- Al2Ga2Lu (space group I4/mmm), biaxially strained by +2% in the (001) plane: HSE06 average DOS within approximately ±0.2 eV of the Fermi level 0.342 states/eV per atom
- Fe2PtAl3 (space group P4/mmm): r2SCAN+rVV10 average DOS within approximately ±0.2 eV of the Fermi level 0.664 states/eV per atom, degree of spin polarisation around EF -39.01 %, highest spin moment of any atom 0.173 Bohr magnetons
- MnCrV4 (space group P4/mmm), under biaxial strain of +2.4% in the (100) plane, other dimensions fixed: PBEsol average DOS within approximately ±0.2 eV of the Fermi level 0.885 states/eV per atom, strain energy 21.77 meV atom⁻¹, average in-plane stress (tensile positive) 11.64 GPa
- AlV5C2 (space group Immm): HSE06 average DOS within approximately ±0.2 eV of the Fermi level 0.319 states/eV per atom